Q: What does PET-OMat-S (machine-learned potential) give for MgHfAgZn in F-43m?
A: The compression modulus is 89 GPa.

Task: estimate the HISS result for ordered Al0.75Ga0.25Te in Pm-3m, #221.
Answer: compression modulus 58 GPa

Q: What does MACE-MPA-0 (machine-learned potential) give for CaBaP2As2 in P-1, #2?
A: The compression modulus is 41 GPa.

Q: What does PBEsol give for Sc8Si3C3 in C2, #5?
A: The compression modulus is 72 GPa.

Task: estimate the PET-OMAD-S (machine-learned potential) result for ZnCuLa2Si2 in P-6m2, #187.
Answer: compression modulus 80 GPa

Q: What does SevenNet-l3i5 (machine-learned potential) give for KAgCdS2 in P2/c?
A: The compression modulus is 16 GPa.

Task: estimate the PBEsol result for InLa2Si in P4/mmm, #123.
Answer: compression modulus 62 GPa

Task: estimate the PET-OMat-S (machine-learned potential) result for SnCo2LaSi in I4mm, #107.
Answer: compression modulus 96 GPa

Q: What does LDA give for Al2Ru in Fddd, #70 (at 8 gigapascals)?
A: The compression modulus is 223 GPa.

Task: estimate the SevenNet-0 (machine-learned potential) result for TiSi5Mo2Ru4 in I4/mmm, #139.
Answer: compression modulus 247 GPa

Q: What does PET-OMAD-S (machine-learned potential) give for La2YCd in P4/mmm?
A: The compression modulus is 39 GPa.

Task: estimate the PET-OMat-S (machine-learned potential) result for CaLaZn4 in F-43m.
Answer: compression modulus 48 GPa

Q: What does PBEsol give for PbSn2HgTe4 in P2/m?
A: The compression modulus is 47 GPa.

Task: estimate the PET-OMAD-S (machine-learned potential) result for Al2GaP3 in Immm, #71.
Answer: compression modulus 104 GPa

Task: estimate the PET-OMat-S (machine-learned potential) result for Ca2SrNa3AsSb2 in Amm2, #38.
Answer: compression modulus 32 GPa

Task: estimate the GAM result for Li2LaInO4 in I-42m.
Answer: compression modulus 68 GPa

Task: estimate the PET-MAD-S 1.6 (machine-learned potential) result for Ga4BP5 in I-4, #82.
Answer: compression modulus 91 GPa

Task: estimate the SevenNet-0 (machine-learned potential) result for Ti2LaKO6 in C2/m, #12.
Answer: compression modulus 92 GPa

Q: What does PBEsol give for La2Zn2Al4SiGe in Amm2?
A: The compression modulus is 85 GPa.

Task: estimate the SevenNet-0+D3(BJ) (machine-learned potential) result for AlAcSrO4 in I4mm, #107.
Answer: compression modulus 147 GPa

Task: estimate the PET-OMAD-S (machine-learned potential) result for ordered AlP0.25As0.75 in Amm2, #38.
Answer: compression modulus 71 GPa

Q: What does PBEsol give for Au2Cu2InSn in I4mm?
A: The compression modulus is 114 GPa.

Task: estimate the rVV10 result for Mg2Al2S2Se3 in P-3m1.
Answer: compression modulus 41 GPa

Q: What does PBEsol give for AlRu3Mo2 in P4/mmm, #123?
A: The compression modulus is 272 GPa.